Q: What does AM05 give for Cu2HgSSeSiTe2 [Cm]?
A: The mean atomic volume is 24.4 Å³/atom.

Q: What does HSE06 give for a thin (10-10)-oriented layer of AlMgZr (about 14 Å thick (on the ordered crystal's own axes)) (remark: doubtful: the average over energy may be far from the value at the Fermi level itself, and can even change the other way)?
A: The density of electronic states g(E) within roughly 0.2 eV on either side of the Fermi level is 0.646 states/eV per atom.

Task: estimate the rVV10 result for a Pd atom occupying a Hf lattice site (Pd(Hf)) in 1T-HfTe2 [P-3m1] (1 in 9).
Answer: density of electronic states g(E) within roughly 0.4 eV on either side of the Fermi level 0.371 states/eV per atom

Q: What does r²SCAN+SOC give for Ba5SnS6 [C2/m] (remark: doubtful: it includes the strain energy of another functional's geometry)?
A: The ΔEf is -2.08 eV atom⁻¹.